Simulation summary

According to r²SCAN on r²SCAN+rVV10 geometries, reacted TaF5 (split into F4Ta (on Hf and O) and F (on Hf)) on bare monoclinic HfO2(-111) (coverage 0.76 per nm²) (remark: other products may be lower) has an adsorbate-induced VL shift vs. the surface before adsorption of 0.90 eV.